Ga7Ge5 in Cm by PET-OMAD-S (machine-learned potential) (remark: doubtful) => average volume per atom 18.0 Å^3/atom
tetragonal Ga$_{3}$NAs$_{2}$ in I$\bar{4}$m2, No. 119, (001) biaxial strain, ε = +1.6% by DFT-PBEsol => average volume per atom 18.6 Å^3/atom
trigonal V$_{6}$Pb$_{2}$O in P$\bar{3}$m1, No. 164 by PET-MAD-S 1.6 (machine-learned potential) => average volume per atom 14.6 Å^3/atom
ZrScZn4 in P63mc by DFT-PBEsol => average volume per atom 16.1 Å^3/atom